the reactant complex of the gas-phase oxidative addition Cu(hfac) + HI → CuH(hfac)I, singlet; hfac: hexafluoroacetylacetonate / ωB97M-V//ωB97X-D3(BJ) (remark: not checked against measurements) / relative enthalpy ΔH at 298 K (isolated reactants taken as zero) -75.6 kJ mol⁻¹
pre-reaction complex of the gas-phase protolysis MoO₂Cl₂ + CH₃CH₂OH → MoO₂(CH₃CH₂O)Cl + HCl, spin singlet / r²SCAN-D4//ωB97X-D3(BJ) (remark: not checked against measurements) / relative enthalpy ΔH at 298 K (isolated reactants taken as zero) -46.1 kJ mol⁻¹
pre-abstraction complex for Zn(C₂H₅)₂ + O → Zn(CH₃CH)(C₂H₅) + OH (gas phase), S = 1 / r²SCAN-D4//ωB97X-D3(BJ) (remark: not checked against measurements) / relative enthalpy ΔH at 298 K (isolated reactants taken as zero) -155.0 kJ mol⁻¹